DFT results

Compound, Space group, Case, Method, Remark, Result
"t-ZrO₂ (110) slab in vacuum (P42/nmc, 2 cation layers)", -, "indices referred to a 3.6 × 3.6 × 5.2 Å cell, in-plane lattice parameters optimized, as-cut areas used, clean surfaces, symmetry-constrained", r2SCAN+rVV10, "not checked against measurements; the film left that phase as it relaxed, and what it became depends on the search", average cation Bader charge in cation layer 1 from the surface (averaged over both surfaces) 2.60 e
the gas-phase dissociative ionization e⁻ + BH2(vinyl) → BH(vinyl) + H⁺ + 2 e⁻, -, -, CCSD(T)//ωB97X-D3(BJ), not checked against measurements, thermochemical threshold Eth(0 K) 18.04 eV
CoSn-type InNi, -, "monocrystalline with (101̄1) top facet, current flow in the plane of that facet and normal to [1̄21̄0], zero surface specularity", r2SCAN + a Boltzmann size-effect model, not checked against measurements; its bulk resistivity comes from a calculation that missed its lab check, "ρ_film (5 nm, 295 K) 45.1 μΩ·cm; ρ_film (10 nm, 295 K) 29.3 μΩ·cm; ρ_film (20 nm, 295 K) 21.2 μΩ·cm"
Sc-doped tetragonal (P42/nmc) ZrO₂ with Sc on 18.8% of cation sites and compensating vacancies on 4.69% of O sites, -, "cell and ions relaxed to zero stress, single Zr₂₆Sc₆O₆₁ SQS cell", r2SCAN+rVV10, not checked against measurements, ⟨ε∞⟩ 4.98
amorphous HfO₂ surface with an OH density of 6.7 nm⁻², -, "reaction [I]* + Hf(NMe2)4 → NMe2* + [I]Hf(NMe2)3 (Hf(NMe2)4 = tetrakis(dimethylamido)hafnium) at a full inhibitor layer of iodoethane (bound by EtI → C2H5* + I*; 1.7 per nm²), surface cell area 1.19 nm², p = 10 Pa", transition-state theory on optB88-vdW//r2SCAN+rVV10, "not checked against measurements; crowded by its periodic images; from a constrained structure, not a true saddle; one patch of a glass that a learned potential made; the constraint may raise the top; with estimated vibrations", "log k (base 10, k in s⁻¹) for the surface reaction from the adsorbed state at 250 °C 8.9"
bare copper(111), -, "reaction HfCp(NMe2)3 → Hf(NMe2)3* + C5H5* (HfCp(NMe2)3 = (cyclopentadienyl)tris(dimethylamido)hafnium), A = 0.88 nm² per cell", RPBE//r2SCAN+rVV10, r2SCAN+rVV10 missed its lab check on barriers; a lower path may exist; crowded by its periodic images, Ea from the adsorbed state 0.93 eV; apparent activation energy relative to the separated reactants 3.12 eV
Ge (Fd-3m) with Te on 3.12% of the Ge sites (1.4×10²¹ cm⁻³), -, "periodic array of neutral dopants, at the undoped r2SCAN lattice, no spin-orbit coupling, conduction band edge taken at L", TASK on r2SCAN geometries, the same calculation in HSE06 missed its lab check; the band edge that is followed isn't the host's outermost in this method, calculated band gap change of the undoped host at the same electron concentration in a jellium background -0.046 eV
HF adsorbed on bare β-Si3N4(10-10), -, "coverage 0.76 per nm², intact", r2SCAN+rVV10, "not checked against measurements; at best metastable, as a reacted form is lower in r2SCAN+rVV10", adsorption energy (negative if bound) -0.71 eV
F⁻-assisted Si–O hydrolysis step in the aqueous etching of SiO₂ (modeled by the SiF₃-OSi(OH)₃ cluster), -, "3 additional explicit water molecules, 1 M etchant, associative mechanism", ωB97M-V/SMD//B3LYP-D4, this method missed its lab check, "relative Gibbs energy of the pre-reactive complex (25 °C, separated reactants as zero) 4.5 kJ/mol; G(TS1) − ΣG(isolated reactants) at 25 °C (Si–O bond formation and 2 H transfers) 27.1 kJ/mol; relative Gibbs energy of the intermediate adduct (25 °C, separated reactants taken as zero) -27.4 kJ/mol; ΔGPC relative to isolated reactants (T = 25 °C) -19.9 kJ/mol"
non-crystalline In–Ga–Zn oxide with [In]:[Ga]:[Zn] = 1:2:1, -, "O atom (bonded to 3 Ga and 1 Zn; 2.90 Å from the defect) at an O vacancy (charge 0; the missing O was bonded to 3 Ga; nearest metals Ga at 1.6 Å, Ga at 1.8 Å, Ga at 2.4 Å, Zn at 2.7 Å and Ga at 3.5 Å)", LAK on r2SCAN geometries, such values missed their lab check; a learned potential made the glass, ¹⁷O quadrupole coupling C_Q (eQV_zz/h) 2.74 MHz
underdense amorphous InGaZnO₄ of density 5.24 g/cm³, -, "O atom (bonded to 2 In and 1 Ga at 1.84 to 2.22 Å), pristine, quenched model 4", HSE06 on r2SCAN geometries, such values missed their lab check; a learned potential made the glass, ¹⁷O quadrupole coupling C_Q (eQV_zz/h) 6.23 MHz
gaseous Rh(O2CH)2⁺, -, "singlet, cation of: bis(formato)rhodium", ωB97X-D3(BJ), a ground state's spin is unsure, Hirshfeld charge of the rhodium atom 0.87 e; Hirshfeld charge on each formato ligand 0.06 e
gas-phase dissociative electron attachment e⁻ + CuCp(py) → Cu(py)⁻ (as loosely held pieces) + Cp, -, py: pyridine, r2SCAN-D4//ωB97X-D3(BJ), not checked against measurements, thermochemical threshold Eth(0 K) 2.56 eV
aniline adsorbed on α-cristobalite SiO2(101) with 2.4 OSiMe3 and 2.4 OH per nm², -, "coverage 0.61 per nm², intact", RPBE-D3//r2SCAN+rVV10, "not checked against measurements; distant slab atoms move, so it may depend on the cell's size; one of several forms of this termination", adsorption energy (negative if bound) -0.78 eV
Eu-substituted polar orthorhombic HfO₂ with Eu on 12.5% of cation sites and 3.12% of the O sites vacant to compensate it, -, "cell and ions relaxed to zero stress, single Hf₂₈Eu₄O₆₂ SQS cell", r2SCAN+rVV10, -, effective coordination number of Eu 6.8; average bond length of Eu 2.328 Å; effective coordination number of Hf 6.5; average bond length of Hf 2.125 Å; effective coordination number of O 3.3; average bond length of O 2.139 Å
non-crystalline In–Ga–Zn oxide with [In]:[Ga]:[Zn] = 2:2:1, -, "O atom (bonded to 1 In and 2 Ga at 1.84 to 2.27 Å), pristine, quenched model 6", HSE06 on r2SCAN geometries, such values missed their lab check; a learned potential made the glass, ¹⁷O quadrupole coupling C_Q (eQV_zz/h) 5.49 MHz
tetragonal NbAs (niobium monoarsenide), #109, "self-supporting film (orientation (001), thickness 1.18 nm), asymmetric slab of 8 atomic layers, ordered N adlayer (8.3 atoms/nm²) on the Nb-terminated top surface", r²SCAN, "not checked against measurements; for the clean film: magnetic here, unlike the bulk, perhaps spuriously", "adsorption energy per N atom relative to ½ N₂ (negative = bound, no ZPE) -0.65 eV"
one Pd atom adsorbed on 6% biaxially tensile-strained free-standing pristine monolayer 1H-MoS₂, -, -, HSE06+rVV10 on r2SCAN+rVV10 geometries, not checked against measurements; assumes that the spin changes freely, energy barrier for passing through the monolayer from the landing site 1.96 eV
transition state of the gas-phase oxidative addition Mo(CH2CHCH2)Cp(CO) + CH3CH2I → Mo(CH2CHCH2)(C2H5)CpI(CO), -, singlet pathway, ωB97X-D3(BJ), -, C···I separation in the bond undergoing cleavage 2.47 Å; MBO(C–I) for the breaking bond 0.60; length of the forming Mo–C bond 2.87 Å; Mo–C Mayer bond order (forming bond) 0.33; length of the forming Mo–I bond 2.83 Å; Mo–I Mayer bond order (forming bond) 0.70
amorphous Ta2O5 with 4.7 OH per nm², -, "reaction [C2H3O2]* + Ru(tmm)(CO)3 → [C2H3O2]Ru(tmm)(CO)2* + CO (Ru(tmm)(CO)3 = tricarbonyl(trimethylenemethane)ruthenium) at a full inhibitor layer of acetic acid (bound by AcOH + OH* → C2H3O2* + H2O; 3.9 per nm²), less one molecule per cell,, 1.27 nm² cell, gas at 10 Pa", transition-state theory on optB88-vdW//r2SCAN+rVV10, "not checked against measurements; from a constrained structure, not a true saddle; one patch of a glass that a learned potential made; the slab has a lower form; with estimated vibrations", "common logarithm of the net per-site reaction rate in s⁻¹ at 150 °C, competition from other reactions ignored -8.2; common logarithm of the net per-site reaction rate in s⁻¹ at 250 °C, competition from other reactions ignored -5.4; common logarithm of the net per-site reaction rate in s⁻¹ at 350 °C, competition from other reactions ignored -4.6"
gaseous PbBr2, -, "from the crystal with space group Pnma, 4 formula units per primitive cell", rev-vdW-DF2, -, dipole moment 4.07 D; lowest harmonic frequency 61 cm^-1
a Si dangling bond (backed by three Si) near the interface of SiO2 on Si(001) under 1.5% biaxial tension, -, 0.9 Å into the Si from interface 2, HSE, one site in one model, "net spin moment of the cell at charge +1 0.00 Bohr magnetons; shortest bond length of the Si atom, to Si, charge state +1 2.336 Å; IAO charge on the silicon atom (q = +1) 0.26 e"
"amorphous Si₃₆N₂₂C₂₈H₅₄ (SiCN:H, [H] = 39 at.%)", -, "reaction Si-N + H2 → Si-H + H-N of one molecule with one Si-N bond, at one reaction site screened for a low transition-state energy, with a 1.75 Å bond, first shell of attacked Si: 2 N and 2 C, of leaving N: 1 H and 2 Si at 108° and 115° from that bond", r2SCAN+rVV10, not checked against measurements; the glass is a bond-switching model, reactant complex energy with respect to the isolated molecule and the empty glass -0.11 eV
orthorhombic PdBa, #63, r2SCAN-optimized geometry with lattice parameters a < c < b, r2SCAN + Boltzmann transport with a constant relaxation time, this method missed its lab check on Hall coefficients for a constant mean free path; the mean Hall coefficient's sign depends on the scattering that is assumed; so anisotropic that a polycrystal's value can lie far from the mean, "low-field Hall coefficient R0 for H ∥ a at T = 295 K 41.1 ×10⁻¹⁰ m³/C; 295 K ordinary Hall coeff. (low field, B along b, − for electrons, + for holes) 39.0 ×10⁻¹⁰ m³/C; ordinary weak-field Hall coefficient at 295 K with the field along the c axis (negative for electron-like carriers) -46.5 ×10⁻¹⁰ m³/C; direction-averaged ordinary low-field Hall coefficient RH at 295 K (negative for electrons) 11.2 ×10⁻¹⁰ m³/C"